{"formula": "orthorhombic WMo", "sg": "Cmmm, orthorhombic", "case": "on the lattice of TaMo", "xc": "LDA", "DOS near EF (about ±0.2 eV) [states/eV per atom]": 0.562, "mean Fermi velocity ⟨vF⟩ [10⁵ m/s]": 7.463}
{"formula": "orthorhombic PdSe2F", "sg": "C2221, orthorhombic", "xc": "PBEsol", "DOS near EF (about ±0.2 eV) [states/eV per atom]": 0.546}
{"formula": "La4NiIn3", "sg": "Pmm2", "xc": "r2SCAN", "DOS near EF (about ±0.2 eV) [states/eV per atom]": 0.895}
{"formula": "cubic LiScCuAl", "sg": "F-43m, cubic", "xc": "r2SCAN", "DOS near EF (about ±0.2 eV) [states/eV per atom]": 0.107}
{"formula": "ZrNbMo2Ge2", "sg": "P4mm", "xc": "r2SCAN+SOC", "DOS near EF (about ±0.2 eV) [states/eV per atom]": 0.625}
{"formula": "tetragonal VGeW", "sg": "I4mm, tetragonal", "xc": "SCAN+rVV10", "DOS near EF (about ±0.2 eV) [states/eV per atom]": 0.899, "mean Fermi velocity ⟨vF⟩ [10⁵ m/s]": 3.755}
{"formula": "tetragonal Sr2AgAu4Sb3", "sg": "P-4m2, tetragonal", "xc": "HSE06", "DOS near EF (about ±0.2 eV) [states/eV per atom]": 0.245}
{"formula": "rhombohedral PbSi3Ge4", "sg": "R3m, rhombohedral", "xc": "optB88-vdW", "DOS near EF (about ±0.2 eV) [states/eV per atom]": 0.132}
{"formula": "rutile molybdenum(IV) oxide", "xc": "PBEsol", "DOS near EF (about ±0.2 eV) [states/eV per atom]": 0.546, "spin polarization near the Fermi level [%]": 36.36, "largest local magnetic moment (spin contribution) [μB]": 1.198}
{"formula": "cubic ReMn2Ga", "sg": "Fm-3m, cubic", "xc": "WC", "DOS near EF (about ±0.2 eV) [states/eV per atom]": 0.668, "mean Fermi velocity ⟨vF⟩ [10⁵ m/s]": 2.561}
{"formula": "orthorhombic Hf2NbCN2", "sg": "Imm2, orthorhombic", "xc": "rMS-RPBEl", "DOS near EF (about ±0.2 eV) [states/eV per atom]": 0.306}
{"formula": "A15 V3Sn", "case": "+0.5% biaxial strain in the (001) plane", "xc": "HSE06", "DOS near EF (about ±0.2 eV) [states/eV per atom]": 0.810, "strain energy [meV per atom]": 0.945, "mean biaxial stress (tension positive) [GPa]": 1.907}
{"formula": "ScIr2Pb", "sg": "Fm-3m", "xc": "LDA", "DOS near EF (about ±0.2 eV) [states/eV per atom]": 1.182, "mean Fermi velocity ⟨vF⟩ [10⁵ m/s]": 2.149, "spin polarization near the Fermi level [%]": -0.25, "largest local magnetic moment (spin contribution) [μB]": 0.175}
{"formula": "Ti3Zr", "sg": "Cmmm", "xc": "PBEsol", "DOS near EF (about ±0.2 eV) [states/eV per atom]": 1.677, "mean Fermi velocity ⟨vF⟩ [10⁵ m/s]": 3.367, "direction-averaged Drude plasma frequency [eV]": 5.696, "direction-averaged ρλ [10⁻¹⁶ Ω m²]": 5.739}
{"formula": "IrPd3Cu4", "sg": "P4/mmm", "case": "on the lattice of IrPd3Zn4", "xc": "r2SCAN", "DOS near EF (about ±0.2 eV) [states/eV per atom]": 1.178}
{"formula": "rhombohedral LaPtCu2", "sg": "R3m, rhombohedral", "case": "on the lattice of LaNiCu2", "xc": "HSE06", "DOS near EF (about ±0.2 eV) [states/eV per atom]": 0.322, "mean Fermi velocity ⟨vF⟩ [10⁵ m/s]": 5.932}
{"formula": "Hf2RhNiCu2Al2", "sg": "P-4m2", "xc": "r2SCAN+rVV10", "DOS near EF (about ±0.2 eV) [states/eV per atom]": 0.530}
{"formula": "CsCl-type ruthenium monoaluminide", "case": "-3.6% uniaxial strain along [001], other dimensions held", "xc": "rev-vdW-DF2", "DOS near EF (about ±0.2 eV) [states/eV per atom]": 0.749, "mean Fermi velocity ⟨vF⟩ [10⁵ m/s]": 5.807, "direction-averaged Drude plasma frequency [eV]": 8.050, "ωp (basal plane) [eV]": 7.993, "Drude plasma frequency for light polarized along c [eV]": 8.162, "direction-averaged ρλ [10⁻¹⁶ Ω m²]": 5.457}
{"formula": "RbRaF6", "sg": "Pm-3", "xc": "r2SCAN+SOC", "DOS near EF (about ±0.2 eV) [states/eV per atom]": 1.323}
{"formula": "rhombohedral Sc3S2", "sg": "R-3m, rhombohedral", "case": "+4.5% shear strain between [11-20] and [0001]", "xc": "LDA", "DOS near EF (about ±0.2 eV) [states/eV per atom]": 0.932, "strain energy [meV per atom]": 5.973, "shear stress σs [GPa]": 2.303}
{"formula": "tetragonal MnFe2Ni", "sg": "I4/mmm, tetragonal", "case": "-1% biaxial strain in the (001) plane", "xc": "r2SCAN-L", "DOS near EF (about ±0.2 eV) [states/eV per atom]": 0.858, "mean Fermi velocity ⟨vF⟩ [10⁵ m/s]": 3.093, "spin polarization near the Fermi level [%]": -0.06, "largest local magnetic moment (spin contribution) [μB]": 2.049}
{"formula": "Co2ZrGe2", "sg": "I4/mmm", "case": "-1.6% biaxial strain in the (110) plane", "xc": "HSE06", "DOS near EF (about ±0.2 eV) [states/eV per atom]": 0.321, "strain energy [meV per atom]": 9.113, "mean biaxial stress (tension positive) [GPa]": -6.603}
{"formula": "orthorhombic WVSiGe3", "sg": "Amm2, orthorhombic", "xc": "PBEsol+SOC", "DOS near EF (about ±0.2 eV) [states/eV per atom]": 0.365}
{"formula": "Cs2AuCdI", "sg": "P4/nmm", "case": "at 8 GPa", "xc": "HSEsol+SOC", "DOS near EF (about ±0.2 eV) [states/eV per atom]": 0.191}
{"formula": "rhombohedral InRhTe2", "sg": "R-3m, rhombohedral", "case": "on the lattice of AuRhTe2", "xc": "HSE06", "DOS near EF (about ±0.2 eV) [states/eV per atom]": 0.349, "mean Fermi velocity ⟨vF⟩ [10⁵ m/s]": 6.724}
{"formula": "orthorhombic Mg3Au2Cu", "sg": "Cmmm, orthorhombic", "xc": "PBEsol", "DOS near EF (about ±0.2 eV) [states/eV per atom]": 0.271}
{"formula": "cubic ZrCuZn2", "sg": "F-43m, cubic", "xc": "r2SCAN", "DOS near EF (about ±0.2 eV) [states/eV per atom]": 0.324, "mean Fermi velocity ⟨vF⟩ [10⁵ m/s]": 7.008, "direction-averaged Drude plasma frequency [eV]": 5.351, "direction-averaged ρλ [10⁻¹⁶ Ω m²]": 12.38}
{"formula": "Cu3AsSe4", "sg": "P-43m", "xc": "PBEsol", "DOS near EF (about ±0.2 eV) [states/eV per atom]": 0.412, "G_Hill [GPa]": 20.78, "VRH Young's modulus [GPa]": 56.96, "elastic stiffness coefficient c11 [GPa]": 92.06, "elastic stiffness coefficient c12 [GPa]": 63.65, "elastic stiffness coefficient c44 [GPa]": 26.83, "measured": "Cu3AsSe4 (I-42m): shear modulus = 25.2 GPa (298 K, ultrasound), Young's modulus = 70 GPa (298 K)"}
{"formula": "B2 ruthenium monosilicide", "case": "+3.38% shear strain between [110] and [001]", "xc": "SCAN", "DOS near EF (about ±0.2 eV) [states/eV per atom]": 0.094, "strain energy [meV per atom]": 5.220, "shear stress σs [GPa]": 3.723}
{"formula": "orthorhombic Ru2PtNi", "sg": "Cmmm, orthorhombic", "case": "+1.6% biaxial strain in the (100) plane", "xc": "HSE03", "DOS near EF (about ±0.2 eV) [states/eV per atom]": 1.032, "mean Fermi velocity ⟨vF⟩ [10⁵ m/s]": 4.828, "strain energy [meV per atom]": 10.02, "mean biaxial stress (tension positive) [GPa]": 6.937}
{"formula": "YNiSi", "sg": "P-6m2", "case": "on the lattice of YAuSi", "xc": "PBEsol", "DOS near EF (about ±0.2 eV) [states/eV per atom]": 0.733, "mean Fermi velocity ⟨vF⟩ [10⁵ m/s]": 3.975, "largest local magnetic moment (spin contribution) [μB]": 0.000, "direction-averaged Drude plasma frequency [eV]": 4.278, "ωp (basal plane) [eV]": 3.844, "Drude plasma frequency for light polarized along c [eV]": 5.035}
{"formula": "hexagonal TaCuGe", "sg": "P63/mmc, hexagonal", "xc": "LAK", "DOS near EF (about ±0.2 eV) [states/eV per atom]": 0.644}